Calculations on potassium calcium bismuth chloride (KCaBiCl6) (P21, #4) (temperature: 900, bands: hse06, carriers: electrons, doping: 19) with AMSET without the carriers' screening of phonons (r²SCAN's bands fitted to HSE06's, with spin-orbit coupling) yield a mobility of electrons at 900 K by AMSET of 0.0 cm²/(V s), a mobility of electrons at 900 K by AMSET along the second-best axis of 0.0 cm²/(V s), a share of polar phonons in the pure crystal's scattering of electrons at 900 K of 93 %, a rate at which polar phonons scatter electrons in the pure crystal at 900 K of 2381.2 per ps, a mobility with 10¹⁹ electrons per cm³ at 900 K by AMSET of 0.0 cm²/(V s) and a conductivity with 10¹⁹ electrons per cm³ at 900 K by AMSET of 0.00 S/cm. Calculations on Ca2MnIr3 (R-3m) with r²SCAN, with independent particles yield a film's extinction coefficient k at 248 nm of 2.05 and a film's refractive index n at 248 nm of 1.50.